Formula; Space group; Functional; Plasma frequency [eV]; Rms Fermi velocity [×10⁵ m/s]; Resistivity times mean free path [×10⁻¹⁶ Ω m²]; Lowest plasma frequency [eV]; Highest plasma frequency [eV]; Resistivity times mean free path along best axis [×10⁻¹⁶ Ω m²]
Ag3Au2Zn9; C2/m; r2SCAN; 6.32; 10.3; 13.5; 5.45; 7.48; 9.97
Y3AsTe2; P-3m1; r²SCAN+rVV10; 4.28; 6.56; 18.6; 4.26; 4.29; 18.2
V5Mo2Rh; I4/mmm; r2SCAN; 4.97; 4.93; 10.5; 4.94; 4.98; 10.4
Ti3NbGa2N2; P3m1; r2SCAN; 3.58; 3.67; 15.0; 2.36; 4.06; 12.1